Calculations on SrScFe4Ge4 (C2/m, monoclinic) with PBEsol yield a cell volume per atom of 15.7 Å³ per atom.

With HSE06+BSE, we obtain for SnBi2ZrO6 (R3, rhombohedral) a n(589 nm) with excitonic effects of 2.874.